TASK predicts that a C vacancy near the SiO$_{2}$/4H-SiC interface, with SiO$_{2}$ on both polar faces (4H-SiC(0001)/SiO$_{2}$, Si face, interface 1, 1.3 Å inside the SiC, site coordination 4 Si) (remark: one site in one model; the defect moves or rebonds away from this site; the same calculation in HSE06 missed its lab check) has a Fermi level above the 4H-SiC VBM at which charge states +2 and +1 have equal formation energy of 1.28 eV.